Computed values

According to LDA, an Ir-on-S substitution (site 2 of 3) in TiS₃ [P2₁/m] (on 1 of 24 sublattice sites) (remark: doubtful: it includes the strain energy of another functional's geometry) has a ΔE_sub of 2.77 eV.
According to HSE, CsVCl6 [C2/m] has an a-axis lattice constant of 10.88 angstrom, a b-axis length of 7.336 angstrom, a c of 8.161 angstrom, a calculated density of 2.470 g/cm³, an average nearest-neighbor distance ⟨d_NN⟩ of 2.426 angstrom and an average distance between V and its 6 nearest neighbours of 2.247 angstrom.
According to GGA-PBEsol, a (1 1 0)-oriented CoNiAs surface [F4̄3m] (7.6 Å thick film) has a workfunction of 4.78 eV.
According to PBEsol+DMFT, the (110) surface of Zr2PdAl [P4/mmm] (4.2 Å film) has a max. long-lived d moment (PM state) of 0.000 μ_B, a maximum instantaneous local moment of a d shell of 0.797 μ_B and an effective mass enhancement of 1.003.